{"formula": "Cu(111) (clean surface)", "case": "reaction Hf(NEtMe)4 → C12H31HfN4* + H* (by C-H scission; Hf(NEtMe)4 = tetrakis(ethylmethylamido)hafnium) at a full inhibitor layer of ethanol (bound by EtOH → C2H5O* + ½ H2; 4.7 per nm²), less one molecule per cell,, 1.48 nm² surface unit cell, gas-phase pressure of 10 Pa", "xc": "transition-state theory on rev-vdW-DF2//r2SCAN+rVV10", "remark": "not checked against measurements; with estimated vibrations", "kB T² d ln k/dT for the reaction from the adsorbed state at 250 °C [eV]": 1.16, "log k (base 10, k in s⁻¹) for the surface reaction from the adsorbed state at 250 °C": 1.2, "log10 of the fraction of impinging molecules that react at 250 °C": -12.4}
{"formula": "Ru(0001) (clean surface)", "case": "reaction Ti(NMe2)4 → C8H23N4Ti* + H* (by C-H scission; Ti(NMe2)4 = tetrakis(dimethylamido)titanium) at a full inhibitor layer of (dimethylamino)trimethylsilane (bound by SiMe3(NMe2) → SiC5H14N* + ½ H2; 1.9 per nm²), 1.57 nm² surface unit cell, gas-phase pressure of 10 Pa", "xc": "transition-state theory on r2SCAN+rVV10", "remark": "not checked against measurements; the inhibitors move aside, over an unknown barrier; with estimated vibrations", "kB T² d ln k/dT for the reaction from the adsorbed state at 250 °C [eV]": 1.05, "log10 of the first-order pre-exponential factor for reaction of the adsorbed species in s⁻¹ at 250 °C": 8.1, "log k (base 10, k in s⁻¹) for the surface reaction from the adsorbed state at 250 °C": -2.0, "decadic logarithm of the reverse reaction rate constant, k in s⁻¹, at 250 °C": 7.4, "log10 of the fraction of impinging molecules that react at 250 °C": -15.3}
{"formula": "SiOCH model surface of methylated a-SiO2 (2.8 Si-CH3/nm², 1.4 OH/nm²)", "case": "reaction O-H* + Ru(EtCp)2 → O-Ru(EtCp)* + EtCpH (Ru(EtCp)2 = bis(ethylcyclopentadienyl)ruthenium) at a full inhibitor layer of (dimethylamino)dimethyl(octyl)silane (bound by SiMe2(nOct)(NMe2) + H* → SiC10H23* + C2H7N; 0.7 per nm²), 1.45 nm² surface unit cell, gas-phase pressure of 10 Pa", "xc": "transition-state theory on optB88-vdW//r2SCAN+rVV10", "remark": "not checked against measurements; one patch of a glass that a learned potential made; the slab may have a lower form; with estimated vibrations", "kB T² d ln k/dT for the reaction from the adsorbed state at 250 °C [eV]": 2.00, "log k (base 10, k in s⁻¹) for the surface reaction from the adsorbed state at 250 °C": -6.1, "decadic logarithm of the reverse reaction rate constant, k in s⁻¹, at 250 °C": 7.0, "Arrhenius activation energy for product desorption into the gas phase at 250 °C [eV]": 1.72, "log10 of the desorption rate constant of the gaseous product in s⁻¹ at 250 °C": 2.6, "log10 of the fraction of impinging molecules that react at 250 °C": -20.9}
{"formula": "amorphous WO3 slab with a surface OH density of 4.1 per nm², modeling the native oxide on tungsten", "case": "reaction O-H* + HfCp2Cl2 → O-Hf(C5H5)2Cl* + HCl (HfCp2Cl2 = dichlorobis(cyclopentadienyl)hafnium), 1.46 nm² surface unit cell, gas-phase pressure of 10 Pa", "xc": "transition-state theory on HSE06-D3(BJ)//r2SCAN+rVV10", "remark": "r2SCAN+rVV10 missed its lab check on sticking probabilities; a lower path may exist; a structure isn't fully relaxed; one patch of a glass that a learned potential made", "kB T² d ln k/dT for the reaction from the adsorbed state at 250 °C [eV]": 0.58, "log k (base 10, k in s⁻¹) for the surface reaction from the adsorbed state at 250 °C": 6.2, "decadic logarithm of the reverse reaction rate constant, k in s⁻¹, at 250 °C": 7.5, "log10 of the fraction of impinging molecules that react at 250 °C": -0.8}
{"formula": "Mo(110) (clean surface)", "case": "reaction Mo(MeCp)(CO)2(NO) → O* + C8H7MoNO2* (Mo(MeCp)(CO)2(NO) = dicarbonyl(methylcyclopentadienyl)(nitrosyl)molybdenum) at a full inhibitor layer of butanethiol (bound by BuSH → C4H9S* + ½ H2; 5.9 per nm²), 1.54 nm² surface unit cell, gas-phase pressure of 10 Pa", "xc": "transition-state theory on rev-vdW-DF2//r2SCAN+rVV10", "remark": "not checked against measurements; from a constrained structure, not a true saddle; the top may be a constrained point on the way into the layer; with estimated vibrations", "kB T² d ln k/dT for the reaction from the adsorbed state at 250 °C [eV]": 4.04, "log k (base 10, k in s⁻¹) for the surface reaction from the adsorbed state at 250 °C": -28.9, "log10 of the fraction of impinging molecules that react at 250 °C": -44.2}
{"formula": "bare Co(0001)", "case": "reaction CoCp2 → C10H9Co* + H* (by C-H scission; CoCp2 = bis(cyclopentadienyl)cobalt) at a full inhibitor layer of acetylacetone (enol) (bound by Hacac → C5H7O2* + ½ H2; 2.7 per nm²), 1.47 nm² cell, gas at 10 Pa", "xc": "transition-state theory on r2SCAN+rVV10", "remark": "not checked against measurements; the inhibitors move aside, over an unknown barrier; with estimated vibrations", "kB T² d ln k/dT for the reaction from the adsorbed state at 250 °C [eV]": 2.77, "log10 of the first-order pre-exponential factor for reaction of the adsorbed species in s⁻¹ at 250 °C": 11.2, "log k (base 10, k in s⁻¹) for the surface reaction from the adsorbed state at 250 °C": -15.5, "log10 of the fraction of impinging molecules that react at 250 °C": -27.1}
{"formula": "amorphous HfO2 with 6.7 OH per nm²", "case": "reaction O-H* + Hf(NEtMe)4 → O-Hf(NEtMe)3* + HNEtMe (Hf(NEtMe)4 = tetrakis(ethylmethylamido)hafnium) at a full inhibitor layer of acetylacetone (enol) (bound by Hacac + OH* → C5H7O2* + H2O; 3.3 per nm²), less one molecule per cell,, 1.19 nm² cell, gas at 10 Pa", "xc": "transition-state theory on ωB97M-V//r2SCAN+rVV10", "remark": "not checked against measurements; crowded by its periodic images; one patch of a glass that a learned potential made; with estimated vibrations", "kB T² d ln k/dT for the reaction from the adsorbed state at 250 °C [eV]": 1.50, "log k (base 10, k in s⁻¹) for the surface reaction from the adsorbed state at 250 °C": -6.5}
{"formula": "amorphous Ta2O5 surface bearing 4.7 OH groups per nm²", "case": "reaction O-H* + Ru(EtCp)(dmpd) → O-Ru(EtCp)* + Hdmpd (Ru(EtCp)(dmpd) = (2,4-dimethylpentadienyl)(ethylcyclopentadienyl)ruthenium), 1.27 nm² surface unit cell, gas-phase pressure of 10 Pa", "xc": "transition-state theory on optB88-vdW//r2SCAN+rVV10", "remark": "r2SCAN+rVV10 missed its lab check on sticking probabilities; a lower path may exist; one patch of a glass that a learned potential made; the saddle may be that of another motion; the slab has a lower form; with estimated vibrations", "kB T² d ln k/dT for the reaction from the adsorbed state at 250 °C [eV]": 0.60, "log k (base 10, k in s⁻¹) for the surface reaction from the adsorbed state at 250 °C": 7.1, "decadic logarithm of the reverse reaction rate constant, k in s⁻¹, at 250 °C": 10.5, "log10 of forward reaction events per site per second at 250 °C, disregarding the reverse reaction": 4.1}
{"formula": "hydroxylated monoclinic ZrO2(-111), with 4.5 bridging OH per nm²", "case": "reaction [C4H9S]* + Ru(tmm)(CO)3 → [C4H9S]Ru(tmm)(CO)2* + CO (Ru(tmm)(CO)3 = tricarbonyl(trimethylenemethane)ruthenium) at a full inhibitor layer of butanethiol (bound by BuSH + OH* → C4H9S* + H2O; 3.0 per nm²), less one molecule per cell,, 1.33 nm² cell, gas at 10 Pa", "xc": "transition-state theory on ωB97M-V//r2SCAN+rVV10", "remark": "not checked against measurements; an unconfirmed saddle; with estimated vibrations", "kB T² d ln k/dT for the reaction from the adsorbed state at 250 °C [eV]": 1.67, "log k (base 10, k in s⁻¹) for the surface reaction from the adsorbed state at 250 °C": -3.0, "decadic logarithm of the reverse reaction rate constant, k in s⁻¹, at 250 °C": 3.7, "log10 of the fraction of impinging molecules that react at 250 °C": -11.2}
{"formula": "clean TiN(100)", "case": "reaction HfCp(NMe2)3 → Hf(C5H5)(NMe2)2* + NMe2* (HfCp(NMe2)3 = (cyclopentadienyl)tris(dimethylamido)hafnium), 1.16 nm² surface unit cell, gas-phase pressure of 10 Pa", "xc": "transition-state theory on optB88-vdW//r2SCAN+rVV10", "remark": "r2SCAN+rVV10 missed its lab check on sticking probabilities; a higher saddle may lie on the way; crowded by its periodic images", "kB T² d ln k/dT for the reaction from the adsorbed state at 250 °C [eV]": 0.88, "log k (base 10, k in s⁻¹) for the surface reaction from the adsorbed state at 250 °C": 4.2, "decadic logarithm of the reverse reaction rate constant, k in s⁻¹, at 250 °C": 2.8, "log10 of forward reaction events per site per second at 250 °C, disregarding the reverse reaction": 2.7}
{"formula": "amorphous TiO2 surface bearing 4.1 OH groups per nm²", "case": "reaction O-H* + HfCp2Me2 → O-Hf(C5H5)2Me* + CH4 (HfCp2Me2 = bis(cyclopentadienyl)dimethylhafnium), 1.46 nm² surface unit cell, gas-phase pressure of 10 Pa", "xc": "transition-state theory on optB88-vdW//r2SCAN+rVV10", "remark": "r2SCAN+rVV10 missed its lab check on sticking probabilities; one patch of a glass that a learned potential made", "kB T² d ln k/dT for the reaction from the adsorbed state at 250 °C [eV]": 0.21, "log k (base 10, k in s⁻¹) for the surface reaction from the adsorbed state at 250 °C": 9.7, "decadic logarithm of the reverse reaction rate constant, k in s⁻¹, at 250 °C": -11.8, "log10 of the fraction of impinging molecules that react at 250 °C": 0.0}
{"formula": "amorphous Si3N4 with 4.3 NH2 and 4.3 NH per nm²", "case": "reaction [C5H7O2]* + HfCpCl3 → Cl* + [C5H7O2]Hf(C5H5)Cl2 (HfCpCl3 = trichloro(cyclopentadienyl)hafnium) at a full inhibitor layer of acetylacetone (enol) (bound by Hacac + NH2* → C5H7O2* + NH3; 3.4 per nm²), 1.16 nm² cell, gas at 10 Pa", "xc": "transition-state theory on r2SCAN+rVV10", "remark": "not checked against measurements; from a constrained structure, not a true saddle; its edge-sharing tetrahedra may be unusually reactive; one patch of a glass that a learned potential made; the slab has a lower form; with estimated vibrations", "kB T² d ln k/dT for the reaction from the adsorbed state at 250 °C [eV]": 4.45, "log10 of the first-order pre-exponential factor for reaction of the adsorbed species in s⁻¹ at 250 °C": 13.1, "log k (base 10, k in s⁻¹) for the surface reaction from the adsorbed state at 250 °C": -29.8, "log10 of the fraction of impinging molecules that react at 250 °C": -39.6}
{"formula": "bare W(110)", "case": "reaction Mo(cht)(CO)3 → Mo(cht)(CO)2* + CO* (Mo(cht)(CO)3 = tricarbonyl(cycloheptatriene)molybdenum) at a full inhibitor layer of trimethoxy(propyl)silane (bound by Si(nPr)(OMe)3 → SiC5H13O2* + CH2O* + ½ H2; 2.0 per nm²), 1.48 nm² cell, gas at 10 Pa", "xc": "transition-state theory on optB88-vdW//r2SCAN+rVV10", "remark": "not checked against measurements; from a constrained structure, not a true saddle; the inhibitors move aside, over an unknown barrier; with estimated vibrations", "kB T² d ln k/dT for the reaction from the adsorbed state at 250 °C [eV]": 1.21, "log k (base 10, k in s⁻¹) for the surface reaction from the adsorbed state at 250 °C": -1.9, "decadic logarithm of the reverse reaction rate constant, k in s⁻¹, at 250 °C": 1.3, "log10 of forward reaction events per site per second at 250 °C, disregarding the reverse reaction": -6.5}
{"formula": "amorphous Al2O3 surface bearing 7.2 OH groups per nm²", "case": "reaction O-H* + Mo(PhEt)2 → O-Mo(PhEt)(PhEt·H)* (Mo(PhEt)2 = bis(ethylbenzene)molybdenum), 2.22 nm² surface unit cell, gas-phase pressure of 10 Pa", "xc": "transition-state theory on rev-vdW-DF2//r2SCAN+rVV10", "remark": "this method missed its lab check on sticking probabilities; a lower path may exist; one patch of a glass that a learned potential made; other bonds change too; the slab has a lower form", "kB T² d ln k/dT for the reaction from the adsorbed state at 250 °C [eV]": 1.32, "log k (base 10, k in s⁻¹) for the surface reaction from the adsorbed state at 250 °C": -0.7, "decadic logarithm of the reverse reaction rate constant, k in s⁻¹, at 250 °C": 3.3, "log10 of forward reaction events per site per second at 250 °C, disregarding the reverse reaction": -6.6}
{"formula": "amorphous MoO3 with 4.1 × 10¹⁴ OH/cm² (model of Mo native oxide)", "case": "reaction O-H* + MoO2(acac)2 → O-MoO2(acac)* + Hacac (MoO2(acac)2 = bis(acetylacetonato)dioxomolybdenum), 1.46 nm² surface unit cell, gas-phase pressure of 10 Pa", "xc": "transition-state theory on optB88-vdW//r2SCAN+rVV10", "remark": "r2SCAN+rVV10 missed its lab check on sticking probabilities; from a constrained structure, not a true saddle; one patch of a glass that a learned potential made; with estimated vibrations", "kB T² d ln k/dT for the reaction from the adsorbed state at 250 °C [eV]": 1.82, "log k (base 10, k in s⁻¹) for the surface reaction from the adsorbed state at 250 °C": -6.5, "decadic logarithm of the reverse reaction rate constant, k in s⁻¹, at 250 °C": -0.1, "log10 of the fraction of impinging molecules that react at 250 °C": -7.8}
{"formula": "Cu2O(100) with 5.6 bridging OH per nm² (a model of copper's native oxide)", "case": "reaction butanal → butanal* (bound by its C and its O), 1.43 nm² cell, gas at 10 Pa", "xc": "transition-state theory on optB88-vdW//r2SCAN+rVV10", "remark": "r2SCAN+rVV10 missed its lab check on sticking probabilities", "kB T² d ln k/dT for the reaction from the adsorbed state at 250 °C [eV]": 0.87, "log k (base 10, k in s⁻¹) for the surface reaction from the adsorbed state at 250 °C": 3.4, "decadic logarithm of the reverse reaction rate constant, k in s⁻¹, at 250 °C": 5.1, "log10 of forward reaction events per site per second at 250 °C, disregarding the reverse reaction": -2.7}
{"formula": "amorphous Si2N2O with 1.7 NH2, 3.4 OH and 3.4 NH per nm²", "case": "reaction O-H* + Ge2H6 → O-GeH2(GeH3)* + H2, 1.18 nm² cell, gas at 10 Pa", "xc": "transition-state theory on HSE06-D3(BJ)//r2SCAN+rVV10", "remark": "r2SCAN+rVV10 missed its lab check on sticking probabilities; its edge-sharing tetrahedra may be unusually reactive; one patch of a glass that a learned potential made; the slab has a lower form; with estimated vibrations", "kB T² d ln k/dT for the reaction from the adsorbed state at 250 °C [eV]": 1.76, "log k (base 10, k in s⁻¹) for the surface reaction from the adsorbed state at 250 °C": -5.8, "decadic logarithm of the reverse reaction rate constant, k in s⁻¹, at 250 °C": -2.3, "log10 of the fraction of impinging molecules that react at 250 °C": -17.0}
{"formula": "Pt(111) (clean surface)", "case": "reaction [C6H6N]H* + Hf(NMe2)4 → [C6H6N]Hf(NMe2)3* + HNMe2 (Hf(NMe2)4 = tetrakis(dimethylamido)hafnium) at a full inhibitor layer of aniline (bound by aniline → aniline*; 1.8 per nm²), 1.67 nm² surface unit cell, gas-phase pressure of 10 Pa", "xc": "transition-state theory on rev-vdW-DF2//r2SCAN+rVV10", "remark": "not checked against measurements; with estimated vibrations", "kB T² d ln k/dT for the reaction from the adsorbed state at 250 °C [eV]": 0.65, "log k (base 10, k in s⁻¹) for the surface reaction from the adsorbed state at 250 °C": 6.8, "decadic logarithm of the reverse reaction rate constant, k in s⁻¹, at 250 °C": 4.8, "Arrhenius activation energy for product desorption into the gas phase at 250 °C [eV]": 0.93, "log10 of the desorption rate constant of the gaseous product in s⁻¹ at 250 °C": 8.6, "log10 of the fraction of impinging molecules that react at 250 °C": -6.3}
{"formula": "Si(100)-(2×1), with one H on each dimer atom", "case": "reaction Si-H* + GeCl4 → Si-Cl* + GeHCl3, 1.18 nm² cell, gas at 10 Pa", "xc": "transition-state theory on HSE06-D3(BJ)//r2SCAN+rVV10", "remark": "r2SCAN+rVV10 missed its lab check on sticking probabilities", "kB T² d ln k/dT for the reaction from the adsorbed state at 250 °C [eV]": 1.36, "log k (base 10, k in s⁻¹) for the surface reaction from the adsorbed state at 250 °C": -0.6, "decadic logarithm of the reverse reaction rate constant, k in s⁻¹, at 250 °C": -4.2, "log10 of the fraction of impinging molecules that react at 250 °C": -12.8}